Calculated properties

* amorphous In-Ga-Zn-O (In:Ga:Zn = 1:4:1), O atom (neighbours Ga at 1.82 Å (which has 3 O), Ga at 1.86 Å (5 O), Zn at 2.02 Å (5 O); 2.86 Å from the defect) at interstitial H (charge -1; as H on metal; nearest metals Ga at 1.6 Å, Zn at 1.8 Å, Ga at 2.8 Å, Ga at 2.9 Å and In at 3.1 Å): HSE06 on r2SCAN geometries (remark: such values missed their lab check; a learned potential made the glass; usually not the lowest form at this charge; includes a lasting rearrangement of the glass; the sign means little, as η is near 1) ¹⁷O quadrupolar coupling constant C_Q 5.32 MHz, EFG asymmetry parameter η 0.90
* amorphous gallium-zinc oxide (2:1 Ga:Zn), O atom (bonded to 2 Ga and 2 Zn; 3.05 Å from the defect) at interstitial H (charge -1; as a hydroxyl; nearest metals Ga at 2.3 Å, Zn at 2.4 Å, Ga at 2.5 Å, Ga at 2.5 Å and Zn at 2.7 Å): HSE06 on r2SCAN geometries (remark: such values missed their lab check; a learned potential made the glass; metals trap two of the electrons; includes a lasting rearrangement of the glass) ¹⁷O quadrupolar coupling constant C_Q 2.63 MHz
* amorphous-phase Ga₂O₃, O atom (bonded to 4 Ga; 3.52 Å from the defect) at an O vacancy holding one H (charge -1; as H on metal; the missing O was bonded to 3 Ga; nearest metals Ga at 1.7 Å, Ga at 1.7 Å, Ga at 2.0 Å, Ga at 3.3 Å and Ga at 3.3 Å): HSE06 on r2SCAN geometries (remark: such values missed their lab check; a learned potential made the glass; metals trap two of the electrons) ¹⁷O quadrupolar coupling constant C_Q 1.97 MHz
* amorphous indium-gallium oxide (1:1 In:Ga), O atom (bonded to 3 Ga at 1.88 to 1.94 Å), sample 5, generated by quenching, no defect introduced: HSE06 on r2SCAN geometries (remark: such values missed their lab check; a learned potential made the glass) ¹⁷O quadrupolar coupling constant C_Q 4.83 MHz
* amorphous In-Ga-Zn-O (In:Ga:Zn = 3:2:1), O atom (bonded to 3 In; 3.24 Å from the defect) at an O vacancy holding two H (charge +2; as one H on metal and a hydroxyl; the missing O was bonded to 2 In and 1 Ga; nearest metals In at 2.0 Å, In at 2.1 Å, Ga at 2.8 Å, Ga at 3.0 Å and Ga at 3.4 Å): r2SCAN (remark: such values missed their lab check; a learned potential made the glass) ¹⁷O quadrupolar coupling constant C_Q 3.90 MHz, EFG asymmetry parameter η 0.21
* amorphous In-Ga oxide (In:Ga = 1:5), O atom (bonded to 3 In and 1 Ga; 3.98 Å from the defect) at interstitial H (charge -1; as H on metal; nearest metals Ga at 1.6 Å, In at 2.1 Å, Ga at 3.0 Å, Ga at 3.0 Å and Ga at 3.3 Å): r2SCAN (remark: such values missed their lab check; a learned potential made the glass; usually not the lowest form at this charge) ¹⁷O quadrupolar coupling constant C_Q -3.76 MHz, EFG asymmetry parameter η 0.38
* amorphous In-Ga-Zn-O (In:Ga:Zn = 3:1:2), O atom (bonded to 1 In and 3 Zn; 3.48 Å from the defect) at an O vacancy holding one H (charge -1; as H on metal; the missing O was bonded to 1 In, 1 Ga and 2 Zn; nearest metals Ga at 2.0 Å, Zn at 2.1 Å, Zn at 2.1 Å, In at 2.5 Å and Ga at 3.3 Å): HSE06 on r2SCAN geometries (remark: such values missed their lab check; a learned potential made the glass; it may ionize in a larger cell; metals trap two of the electrons, and in HSE06 such forms are almost never as stable as charge +1) ¹⁷O quadrupolar coupling constant C_Q -2.60 MHz
* amorphous indium-zinc oxide (2:1 In:Zn), O atom (bonded to 4 In; 3.67 Å from the defect) at an O vacancy (charge 0; the missing O was bonded to 1 In and 2 Zn; nearest metals Zn at 1.7 Å, In at 1.8 Å, Zn at 2.4 Å, In at 3.5 Å and In at 3.5 Å): r2SCAN (remark: such values missed their lab check; a learned potential made the glass; includes a lasting rearrangement of the glass) ¹⁷O quadrupolar coupling constant C_Q -2.45 MHz, EFG asymmetry parameter η 0.67